Crystal  Case  Method  Remark  Area-normalised count of contacts from film zirconium to electrode oxygen [per nm²]  Shortest contact distance between film Zr and electrode O atoms [Å]  avg. contact length, film Zr to electrode O [Å]  Area-normalised count of contacts from film oxygen to electrode iridium [per nm²]  Shortest contact distance between film O and electrode Ir atoms [Å]  avg. contact length, film O to electrode Ir [Å]
IrO₂/o-Hf₀.₅Zr₀.₅O₂/IrO₂ stack in short circuit ((001)-oriented Pca2_1 film, O-terminated (100) electrodes)  8 cation planes thick, ordered alloy, rutile IrO2 strained to fit the film, abrupt single-domain model, polarization counted from cubic fluorite, with 1/2 O removed for each outermost cation at its top interface, polarized toward the top interface, at the interface that the polarization points toward  r2SCAN+rVV10  not checked against measurements; an electrode reconstructed; the film became distorted at an interface; the film reconstructed here  7.6  2.00  2.15  3.8  2.00  2.04